Q: What does r2SCAN+rVV10 give for niobium nitride (100) (Fm-3m) on top of V3Ge(100) (Pm-3n), coincidence cell 2?
A: The separation work is 3.28 J m⁻², the shortest interfacial contact distance is 1.93 angstrom and the contact potential across the interface is -0.701 eV.

Q: What does r2SCAN+rVV10 give for gallium nitride (10-10) (P63mc) on top of MgO2H2(0001) (P-3m1)?
A: The separation work is 0.943 J m⁻², the shortest interfacial contact distance is 1.75 angstrom and the interface dipole potential step ΔV is 3.97 eV.

Q: What does GGA-PBEsol give for Hf4Ta2GaC5 (P63/mmc, #194) (partner: Cu(111))?
A: The DFT-PBEsol W_adh for the interface with Cu(111) is 4.16 J m⁻².

Q: What does r2SCAN+rVV10 give for strontium sulfide (100) (Fm-3m) on top of SrCaSn(001) (Pnma)?
A: The separation work is 0.672 J m⁻², the shortest interfacial contact distance is 2.92 angstrom and the interface dipole potential step ΔV is -0.675 eV.